## amorphous SiO2 surface with Si-CH3 species at an areal density of 4.1 nm⁻², C atom (in CH3; bonded to 3 H, and to Si of the surface) of reacted AlMe3 (split into C2H6Al (on O) and CH3 (on Si)), areal coverage of 0.69 per square nanometer
HSE06 ΔSCF on r2SCAN+rVV10 geometries results
remark: its lab check passed, but had no case like this; one small patch, and a learned potential made the glass; other products may be lower
core-level C 1s binding energy (from the vacuum level of the adsorbate-free surface, calibrated to one measured line): 289.32 eV